formula	system	method	remark	segregation energy from its most stable site in bulk Ru (negative if bound) (most stable site) [eV]
Mo at the (10-13)[1-210] symmetric tilt grain boundary in hcp Ru	1.5 solute atoms per nm²	r2SCAN meta-GGA	this method missed its lab check	-0.27